DFT results

LiIn2PS2 in No. 119 / LDA / calculated energy gap: 1.00 eV
Zr2VB4 in No. 71, +2.4% biaxial strain in the (001) plane / HSE06 / calculated energy gap: 0.00 eV
Ti3Mo2Zr3C8 in No. 156 / HSE06 / calculated energy gap: 0.00 eV
KPbTlBr6 in P312 / DD-r²SCANH / calculated energy gap: 3.18 eV
NiTe in R-3m, +2% uniaxial strain along [1-100] / HSE06+D3(BJ) / calculated energy gap: 0.00 eV
Hf4GeSi in No. 97 / HSE06 / calculated energy gap: 0.00 eV
chalcopyrite MgSnP2 / HSE06 / calculated energy gap: 2.12 eV
Ge7C in No. 38, +1.6% biaxial strain in the (001) plane, other dimensions held / HSE12 / calculated energy gap: 0.00 eV
Y2CN2O2 in P63/mmc, +1.5% uniaxial strain along [0001] / LAK / calculated energy gap: 4.25 eV
LaSnP2 in No. 123 / SCAN / calculated energy gap: 0.00 eV
Cs2AuAs in No. 63, -1.5% biaxial strain in the (001) plane / DD-RSH-CAM / calculated energy gap: 1.80 eV
GeSi2 in No. 74 / GFN1-xTB (tight binding) / calculated energy gap: 0.32 eV
TaGaSeCl4 in No. 5, -3% uniaxial strain along [100] / M05-2X / calculated energy gap: 4.74 eV
NiCu in No. 166 / HSE06 / calculated energy gap: 0.00 eV
CuHg2GaS4 in No. 82, on the lattice of CuHg2GaSe4 / HSE06 / calculated energy gap: 0.57 eV
Mg2HgZn2Se5 in I-4m2, at 1 GPa / MN15-L / calculated energy gap: 1.69 eV
In2Si2O7 in C2/m / RS-DDH / calculated energy gap: 5.85 eV
BaNiSn3 in I4mm / r²SCAN+SOC / calculated energy gap: 0.00 eV
MgZnHgO3 in No. 10, -1% uniaxial strain along [001] / HSE06 / calculated energy gap: 2.10 eV
HgGa4P4Te in No. 160 / vdW-DF-cx / calculated energy gap: 0.00 eV
HfTi2N2 in Immm, at 5 GPa / HISS / calculated energy gap: 0.00 eV
In5PAs2Sb2 in No. 12, +6.75% shear strain between [001] and [010] / HSE06 / calculated energy gap: 0.00 eV
BaSrBi2O2Te3 in Cm / r2SCAN / calculated energy gap: 1.44 eV
TiMoSe3Te in No. 156 / LDA / calculated energy gap: 0.00 eV